Formula, Symmetry, Functional, Remark, E_f [eV per atom]
AlB6N4P3, Cm, LAK, doubtful: it includes the strain energy of another functional's geometry, -0.36